First-principles data

[r2SCAN meta-GGA] Ga4Pt3TiY2 in P-4m2: absorption cross section per unit volume of a small sphere in water from 400 to 700 nm = 22 μm²/μm³, absorption cross section per unit volume of a small sphere in water from 700 to 1350 nm = 5.3 μm²/μm³
[r2SCAN meta-GGA] SrMnRhGe2 in I-4m2: avg. Bader vol. (Sr) = 17.9 Å^3, avg. Bader vol. (Mn) = 13.7 Å^3, avg. Bader vol. (Rh) = 21.3 Å^3, avg. Bader vol. (Ge) = 21.6 Å^3
[r2SCAN meta-GGA] CuO7Rb4Si2 in P-1: slope of Eg versus pressure = 3.6 meV/GPa, calculated derivative of the band gap with respect to ln V = -0.13 eV, calculated direct band gap deformation potential ∂Eg,dir/∂ln V = -0.26 eV, logarithmic derivative of the magnetic moment with respect to volume = 0.05, bulk modulus = 35.9 GPa
[r2SCAN+rVV10] BrCl5Tl6 in C2/m: closest Tl–Cl contact distance = 3.14 Å, closest Tl–Br contact distance = 3.27 Å
[HSE06 hybrid DFT] LuIn(BO3)2 in R-3: calculated bandgap = 5.70 eV
[r2SCAN meta-GGA] Hf6Sn2Si in P-62m: number of electrons in occupied 3p states per Si atom = 3.0, centre of gravity of the occupied Si 3p states with respect to the Fermi energy = -3.30 eV
[r2SCAN+rVV10] Bi3Pd4SnSr2 in P-4m2: formation enthalpy = -0.65 eV per atom
[r2SCAN+rVV10] AlHg2KS4 in I222: S 3p-band center vs. VBM (occupied states) = -1.79 eV
[r2SCAN meta-GGA] Al4FePd3 in P4/mmm: volume per atom = 13.7 A^3/atom
[r2SCAN meta-GGA] Li5Ca7Sn11 in Cmcm: absorption cross section per unit volume of a small sphere in water from 400 to 700 nm = 13 μm²/μm³, absorption cross section per unit volume of a small sphere in water from 700 to 1350 nm = 7.3 μm²/μm³
[r2SCAN+U] F3RbV in Pm-3m: avg. Bader vol. (Rb) = 22.4 Å^3, avg. Bader vol. (V) = 10.1 Å^3, avg. Bader vol. (F) = 13.6 Å^3
[r2SCAN meta-GGA] Zr3Fe2Co in P4/mmm: formation enthalpy = -0.12 eV per atom
[r2SCAN meta-GGA] Au2Cu4Pt3 in C2/m: ρλ product along the least favorable axis = 16.1 ×10⁻¹⁶ Ω m²
[r2SCAN meta-GGA] Cs3LaO6Sb2 in P-3m1: average electron effective mass = 1.90 m₀
[r2SCAN meta-GGA] InNbNiRh in F-43m (remark: elastically unstable): elastic tensor component C11 = 150 GPa, elastic tensor component C12 = 213 GPa, elastic tensor component C44 = 78.5 GPa
[r2SCAN meta-GGA] GaMn4Mo in F-43m: mean atoms-in-molecules (AIM) charge on Mo = 0.20 e, mean atoms-in-molecules (AIM) charge on Mn = -0.05 e, mean atoms-in-molecules (AIM) charge on Ga = 0.01 e